Calculations on an isolated pair of neutral Pd atoms (lowest electronic state found, spin-unrestricted) with scalar-relativistic CCSD(T) (remark: unlike r2SCAN's) yield a net number of unpaired spins (0.8 Å apart) of 2, a net number of unpaired spins (1.4 Å apart) of 0.00 and a net number of unpaired spins (1.8 Å apart) of 0.00.

Calculations on a single gas-phase pair of neutral Mg and Si atoms (lowest electronic state found, spin-unrestricted) with scalar-relativistic r²SCAN yield a net number of unpaired spins (0.1 Å apart) of 2, a net number of unpaired spins (0.125 Å apart) of 2, a net number of unpaired spins (0.15 Å apart) of 2, a net number of unpaired spins (0.2 Å apart) of 0.00, a net number of unpaired spins (0.25 Å apart) of 0.00 and a net number of unpaired spins (0.3 Å apart) of 0.00.

Calculations on a single gas-phase pair of neutral Rh and Ag atoms (lowest electronic state found, spin-unrestricted) with scalar-relativistic r²SCAN yield a net number of unpaired spins (1.6 Å apart) of 0.00, a net number of unpaired spins (1.8 Å apart) of 2, a net number of unpaired spins (2 Å apart) of 2, a net number of unpaired spins (2.2 Å apart) of 2 and a net number of unpaired spins (2.4 Å apart) of 2.

With scalar-relativistic r²SCAN, we obtain for a single gas-phase pair of neutral Ar and Ti atoms (lowest electronic state found, spin-unrestricted) a net number of unpaired spins (1.1 Å apart) of 6, a net number of unpaired spins (1.2 Å apart) of 2, a net number of unpaired spins (1.3 Å apart) of 2, a net number of unpaired spins (1.4 Å apart) of 2, a net number of unpaired spins (1.5 Å apart) of 2 and a net number of unpaired spins (1.6 Å apart) of 2.